We ran PBE+U on Ag5MnAsO6 in No. 163 and found that its net spin moment is 0.4 μB per atom.